First-principles data

Al3Ga2YN6 [P3m1], ε_biax = +3% in the (11-20) plane, all other strains zero by HSE06@PBE => computed band gap 2.81 eV
NdLaO3 [P3m1], +1% equibiaxial strain in (0001) by DFT-PBE => computed band gap 0.63 eV